According to LDA, a neutral N vacancy (site 8 of 8) in GeSi2N4 (Pm) (28-atom cell, from the pure elements) (remark: doubtful: it includes the strain energy of another functional's geometry) has a formation energy of 5.92 eV.